Q: What does WC give for Ni₂Ti₄Si₃Ge in Amm2?
A: The DOS near EF (about ±0.2 eV) is 0.600 states/eV per atom.

Q: What does PBEsol give for VNi2Si3 in R3m?
A: The DOS near EF (about ±0.2 eV) is 0.584 states/eV per atom.